Simulation summary

With r2SCAN+rVV10, we obtain for a Cl atom (bonded to Mo; accepting 2 H bonds from O; one of 5 alike) of intact adsorbed MoCl5 on amorphous SiO2 with 4.1 OH per nm² (coverage 0.69 per nm²) (remark: one small patch, and a learned potential made the glass; the surface is metastable, as it has a lower form) a Cl-Mo bond distance of 2.35 Å, a shortest d(H···A) of the accepted O–H···A hydrogen bonds of 2.43 Å and a vertical position with respect to the top non-H surface atom prior to adsorption of 1.6 Å.
With r2SCAN ΔSCF on r2SCAN+rVV10 geometries, we obtain for an F atom (bonded to Hf of the surface) of reacted ClF3 (split into ClF2 (on O) and F (on Hf)) on HfO2(001) (monoclinic, fluorinated, bridging F: 7.6 nm⁻²) (coverage 0.95 per nm²) (remark: its lab check passed, but had no case like this; one of several forms of this termination; the surface is metastable, as it has a lower form; other products may be lower) a F 1s BE (vs. E_vac of the adsorbate-free surface, one-point calibration to experiment) of 689.89 eV.
Calculations on an iron–nitrogen defect pair (Fe(Ga)–N(i)) in GaN (gallium(III) nitride) (charge -1, spin 3/2, about Cs symmetry, nucleus: Ga with 4 N at 1.89 to 1.96 Å, 3.19 Å from the atom with the most spin, mean of 2 alike) with r2SCAN on HSE06 geometries (remark: the isotropic part lacks core polarization; in a test radical the isotropic part was over 25% off the all-electron value) yield an A_iso(⁶⁹Ga) of 11.3 MHz and a ⁶⁹Ga anisotropic hyperfine parameter b (A∥ = a + 2b) of -0.55 MHz.
Calculations on the etch step (*Ge)2(*GeH)GeF + HF(g) → (*Ge)2GeF2 + *GeH2 (HF breaking the Ge-Ge dimer bond) on Ge(100)(2×1) with two H atoms per dimer (one on each Ge) (1.28 nm² cell) with RPBE//r2SCAN+rVV10 (remark: not checked against measurements) yield an energy change on adsorption of the intact reactant (negative if bound) of -0.22 eV.
Calculations on a Zn atom (bonded to 4 O; 2.53 Å from the defect) at interstitial H (charge +1; as a hydroxyl; nearest metals In at 2.4 Å, Zn at 2.4 Å, Zn at 2.5 Å, Zn at 2.6 Å and Zn at 2.7 Å) in a-InGaZnO (In:Ga:Zn = 2:1:3) with LAK on r2SCAN geometries (remark: such values missed their lab check; a learned potential made the glass) yield a ⁶⁷Zn quadrupolar coupling constant C_Q of -10.9 MHz.
With DFT (r2SCAN), we obtain for a Ga atom (with a share of the trapped electrons; neighbours O at 1.91, 1.91 and 1.92 Å; nearest metal Ga at 2.53 Å; 1.49 Å from the defect) at an O vacancy with one H 3.0 Å away (charge -1; as H on metal; the missing O was bonded to 3 Ga; the metals nearest to the vacant site are Ga at 1.5 Å, Ga at 1.8 Å, Ga at 2.3 Å, Ga at 3.2 Å and Ga at 3.5 Å) in a-Ga2O3 (remark: a learned potential made the glass; metals trap two of the electrons) a gain ΔN_s in sphere-integrated s-state occupation, referenced to the same atom in the defect-free system of 0.12.
Calculations on Co on Ir(111)-supported pseudomorphic bilayer Cu (one adatom) with r2SCAN+rVV10 (remark: the added element's arrangement is assumed) yield an energy change when the adatom swaps with a surface atom of -0.232 eV.
With harmonic transition-state theory on rev-vdW-DF2, we obtain for surface decomposition of AlCl2* to AlCl* + Cl* on the Al termination of NiAl(100) (remark: this method missed its lab check on barriers) a log10 of the forward rate constant in s⁻¹ at 200 °C of 11.5, a log10 of the forward rate constant in s⁻¹ at 300 °C of 11.7, a log10 of the forward rate constant in s⁻¹ at 400 °C of 11.9 and a log10 of the backward rate constant in site⁻¹ s⁻¹ at 300 °C and unit coverages of 6.7.
Calculations on a surface Ru atom (bonded to 9 Ru, and to F of the adsorbate; level with the adsorbate-free surface's top heavy atom; one of 3 alike) beside intact adsorbed TiF4 on clean (0001) surface of ruthenium (coverage 0.99 per nm²) with r2SCAN on r2SCAN+rVV10 geometries yield a ground-state Bader charge of Ru of 0.16 e and a Bader charge on core-ionised Ru, counting the hole's positive charge of -0.12 e.
With r2SCAN molecular dynamics, we obtain for the recoil ejection of F from the surface of dimerized Si(100) (2×1) precovered with one H per dimer atom and loaded with an additional 3.4 HF per nm² (kick along the outward normal to the F atom, which has 1 F-Si bond to the surface and is outermost, 1.18 nm² cell at 0 K, one trajectory after a recoil of 5.929 eV) (remark: may be off, as the trajectory didn't conserve energy well) an ejection angle from the surface normal as the F3Si clears the surface of 23 deg, an in-plane translational energy of F3Si on leaving the surface of 0.04 eV, a rotational and vibrational kinetic energy of F3Si on leaving the surface of 0.92 eV, a slab KE as the F3Si fragment clears the surface of 0.16 eV and a maximum slab-atom displacement d_max as the F3Si clears the surface of 0.32 Å.
With optB88-vdW//rev-vdW-DF2, we obtain for Rh(acac)(CO)2 adsorbed on Rh(211) precovered with 7.3 CO per nm² (1.78 nm² cell, acac: acetylacetonate) (remark: the same calculation in rev-vdW-DF2 missed its lab check on clean surfaces) an adsorption energy E_ads (negative = bound) of -2.40 eV.
With r2SCAN on HSE06 geometries, we obtain for a phosphorus–titanium defect pair (P(Si)–Ti(Si)) in beta-silicon nitride (charge 0, spin 1/2, about C1 symmetry, nucleus: Si with 4 N at 1.73 to 1.74 Å, 4.59 Å from the atom with the most spin) a spin-up minus spin-down electron count in the atom's Voronoi cell of 0.005 electrons.
Calculations on inward migration of atomic nitrogen at the (100) surface of molybdenum (1.3 N atoms/nm², from its most stable site up to 2.15 Å deep to that 2.15 to 4.3 Å deep) with RPBE + harmonic transition-state theory on rescaled rev-vdW-DF2 geometries and vibrations (remark: the same calculation in rev-vdW-DF2 missed its lab check; run without spin, though it may be magnetic) yield a log10 k (k in s⁻¹) at 200 °C of -2.0, a log10 k (k in s⁻¹) at 300 °C of 0.7 and a log10 k (k in s⁻¹) at 400 °C of 2.5.
With DD-r2SCAN + one-dimensional multiphonon theory with HSE06 coupling, we obtain for Zn on In's site next to interstitial H in bixbyite In2O3 in Ia-3 (on the In site with 6 O neighbours at a mean 2.19 Å, net spin 1 μB at charge +1 and 0 μB at charge 0, in a metastable form at charge 0) (remark: the carrier changes its orbital on the way; other routes probably dominate; such values missed their lab check badly, and real capture can be far faster) a direct non-radiative multiphonon capture cross-section for electrons at room temperature, defect initially in charge state +1 of 8e-19 cm².
With HSE06 ΔSCF on r2SCAN+rVV10 geometries, we obtain for a C atom (bonded to 3 F and C; one of 2 alike) of intact adsorbed hexafluoroacetylacetone (enol) on amorphous Al2O3 with 7.2 OH groups/nm² (coverage 0.90 per nm²) (remark: not checked against measurements; one small patch, and a learned potential made the glass; the surface is metastable, as it has a lower form; less sure, as electrons probably drifted into a level that the hole pulls down) a ΔBE(C 1s) relative to the C bonded to 3 F and C in gaseous hfacH, average of 2 such atoms of -0.92 eV.